Simulation summary

[r2SCAN meta-GGA] InF₃ (indium fluoride) (#62): formation energy = -2.80 eV/atom; vs observed: InF3 (R-3c): formation enthalpy = -1189 kJ/mol
[r2SCAN+rVV10] AsBaCsS₄ (#62): formation energy = -1.28 eV/atom
[r2SCAN meta-GGA] HfTi2Nb (P21/m): formation energy = 0.08 eV/atom
[r2SCAN meta-GGA] AsGaPd₂Sr (#129): formation energy = -0.81 eV/atom
[r2SCAN+rVV10] ZnSeO₃ (zinc selenite) (#12): formation energy = -1.18 eV/atom; vs observed: ZnSeO3 (phase not stated): formation enthalpy = -155.9 kcal/mol (298 K)
[r2SCAN meta-GGA] CaSn₄ (#63): formation energy = -0.25 eV/atom
[r2SCAN meta-GGA] Sc₃YZn₄ (#123): formation energy = -0.39 eV/atom
[r2SCAN meta-GGA] Pt12AgSb3 (P4/mmm): formation energy = -0.14 eV/atom
[r2SCAN meta-GGA] spinel zirconium(IV) nitride: formation energy = -1.76 eV/atom
[r2SCAN meta-GGA] BBrCl₄Sc₄ (#12): formation energy = -1.84 eV/atom
[r2SCAN meta-GGA] YPt2Ga2 (I4/mmm): formation energy = -1.00 eV/atom
[r2SCAN+U] Ba₂BiNiO₆ (#225): formation energy = -1.91 eV/atom
[r2SCAN+U] Na₂Mn(SeO₄)₂·2H₂O (#14): formation energy = -1.36 eV/atom
[r2SCAN meta-GGA] Sc5Mn2Al4 (Pbam): formation energy = -0.33 eV/atom
[r2SCAN+rVV10] Cl₄Fr₂Se (#139): formation energy = -1.50 eV/atom
[r2SCAN meta-GGA] Ca₂SiS₄ (calcium thiosilicate) (#70): formation energy = -1.72 eV/atom
[r2SCAN meta-GGA] AlB₄BiGa₂O₁₂ (#5): formation energy = -2.41 eV/atom
[r2SCAN meta-GGA] F₆KSbTl₂ (#14): formation energy = -2.31 eV/atom
[r2SCAN+rVV10] BaCs₂O₄Sn (#82): formation energy = -2.03 eV/atom
[r2SCAN meta-GGA] CaCoRuB2 (I-4m2): formation energy = -0.36 eV/atom
[r2SCAN meta-GGA] CoNiGa2 (P4/mmm): formation energy = -0.29 eV/atom
[r2SCAN+rVV10] CH₁₀BN₃ (#141): formation energy = -0.22 eV/atom
[r2SCAN meta-GGA] Pb4Ti3TeO13 (R3m): formation energy = -2.18 eV/atom
[r2SCAN+rVV10] Ca₃Na₂PaTe₆ (#12): formation energy = -1.54 eV/atom
[r2SCAN meta-GGA] N₅TbY₄ (#139): formation energy = -1.96 eV/atom
[r2SCAN meta-GGA] Ba₃Cu (#123): formation energy = 0.05 eV/atom
[r2SCAN+rVV10] SnCl2·2H2O (P21/c): formation energy = -1.14 eV/atom; vs observed: formation enthalpy = -945.2 kJ/mol for SnCl2(H2O)2 (298 K)
[r2SCAN meta-GGA] SiY₂ (#12): formation energy = -0.60 eV/atom
[r2SCAN meta-GGA] AgCaIn₆ (#123): formation energy = -0.20 eV/atom
[r2SCAN meta-GGA] NiPtSn₂Zr₂ (#6): formation energy = -0.94 eV/atom
[r2SCAN meta-GGA] O₂₄P₆PbTi₄ (#148): formation energy = -2.72 eV/atom
[r2SCAN+U] MnSeO3 (Pnma): formation energy = -1.44 eV/atom; vs observed: MnSeO3 (amorphous): formation enthalpy = -165.9 kcal/mol (298 K, solution calorimetry)